Within harmonic transition-state theory on RPBE//rev-vdW-DF2, the reaction Ru(Me-amd)2(CO)2* → Ru(Me-amd)2(CO)* + CO* on Ru(0001) precovered with 1.9 Me-amd per nm² (1.59 nm² cell, Me-amd: N,N'-dimethylacetamidinate) (remark: no saddle, as the path falls straight to the products; may be too fast, as any rise to the separated fragments isn't counted) is found to have a log10 γ (reaction probability per gas-phase collision with the surface, no blocking by the layer, 300 °C) of -32.4.
bond cleavage in CH₃CH₂OH* yielding CH₃CH₂O* and H* on the (110) facet of Mo after preadsorption of 2.3 C5H4Et per nm² (1.75 nm² of surface per periodic cell) was studied in harmonic transition-state theory on rev-vdW-DF2 (remark: this method missed its lab check on clean surfaces' barriers; any barrier to entering the layer is left out), where its log10 γ (reaction probability per gas-phase collision with the surface, no blocking by the layer, 300 °C) equals -0.6.